DFT results

Co₂RuNi₂Al₅ in P4mm by LDA (remark: doubtful: it includes the strain energy of another functional's geometry) -> formation energy per atom -0.7 eV/atom
RuAu₂O₂F₄ in C2/m by PBEsol -> mean atomic volume 16 A^3/atom
CH₃N₃O₂S in P1̄ by LDA (remark: doubtful: it includes the strain energy of another functional's geometry) -> formation energy per atom -0.4 eV/atom
C14H10In2Cl4O4 in P-1 by vdW-DF3-opt2 -> mean atomic volume 13 A^3/atom
ordered Mg₀.₂₅Cd₀.₅Zn₀.₂₅Te in R3m, (0001) in-plane biaxial strain of -1.5% by PBEsol -> mean atomic volume 32 A^3/atom
Hf8Ir4As3P in Cm by r2SCAN+rVV10 -> D(E) averaged from about 0.4 eV below to about 0.4 eV above EF 0.507 states/eV per atom
VNb₉ in P4/mmm by MACE-MPA-0 (machine-learned potential) -> formation energy per atom 0.0 eV/atom
ordered PbSn₀.₅Si₀.₅P₂ in I4̄ by PET-OMat-S (machine-learned potential) (remark: doubtful: the cell is unstable against strain in DFT) -> second-order elastic constant C11 105.8 GPa, second-order elastic constant C12 55.01 GPa, second-order elastic constant C13 26.43 GPa, second-order elastic constant C33 51.89 GPa, second-order elastic constant C44 18.35 GPa
Hg₂Mg₅S₇ in I4̄m2 by r2SCAN -> second-order elastic constant C13 52.78 GPa, second-order elastic constant C33 70.74 GPa, second-order elastic constant C44 28.22 GPa, Poisson's ratio (Hill) 0.357, longitudinal acoustic velocity (polycrystalline average) 4.745 km s⁻¹, polycrystalline shear wave velocity 2.239 km s⁻¹
Cd7HgSeTe7 in Pmm2 by LMBJ -> computed E_gap 1.2 eV
Bi₂InO₄F in C2/m, (001) in-plane biaxial strain of -1.6% by PBEsol -> median energy of optical excitations 6.100 eV, E_strain 4.939 meV per atom, mean in-plane stress σ∥ (positive = tensile) -3.191 GPa
Au₄B in R3̄m by r2SCAN -> formation energy per atom 0.3 eV/atom